Mn6C2O in #65 by HSE06 → net magnetic moment 2.31 μB/atom
Hf2TiVO8 in Pmm2, +1.6% uniaxial strain along [010], other dimensions held by PBEsol → net magnetic moment 0.08 μB/atom
ZrMnGe in #189 by mBEEF → net magnetic moment 0.90 μB/atom
ScTi2AlO6 in #146 by HSE06 → net magnetic moment 0.20 μB/atom
Cu3MnO4 in #65 by r2SCAN → net magnetic moment 0.12 μB/atom
Mg2CoAs2O8 in #2 by MN12-SX → net magnetic moment 0.23 μB/atom
BaFeO2H in #123 by PBEsol → net magnetic moment 0.59 μB/atom
V6IrCo in I4/mmm by PBEsol → net magnetic moment 0.10 μB/atom
OsHBr2Cl4 in #12, (100) biaxial strain, ε = -3% by Hartree-Fock → net magnetic moment 0.38 μB/atom
VS2 in #164, constrained to the SeS2 lattice by rev-vdW-DF2 → net magnetic moment 0.34 μB/atom
Ta3NbW2Co2 in Pmm2, on the lattice of Ta3NbW2Ru2 by MS-B86bl → net magnetic moment 0.33 μB/atom
V3Se4 in #2, [001] axis strained by +1.5%, remaining dimensions unchanged by PBEsol → net magnetic moment 0.00 μB/atom